DFT results

* OH-terminated α-cristobalite SiO2(101) bearing 4.9 single Si–OH groups per square nanometer, surface O atom (bonded to Si, and to C of the adsorbate; 0.3 Å below the adsorbate-free surface's top heavy atom) beside reacted CH2 (turned into CH3 (with H from the slab, on O)), adsorbed at a surface density of 0.61 × 10¹⁴ per cm²: HSE06 ΔSCF on r²SCAN+rVV10 geometries (remark: its lab check passed, but had no case like this; other products may be lower) core-level O 1s binding energy (from the vacuum level of the adsorbate-free surface, calibrated to one measured line) 538.24 eV, core-level O 1s binding-energy shift (relative to the substrate's own line) 0.29 eV